Computed values

compound & symmetry & functional & remark & energy of mixing ΔE$_{mix}$ (reference states: Fe$_2$Ni$_3$ and Fe$_2$Co$_3$, both in space group Immm) [meV/atom] \\
\hline
Ni$_2$CoFe$_2$ & #44 & GGA-PBE & doubtful: the cell and its end members may not have kept one structure & 25.55 \\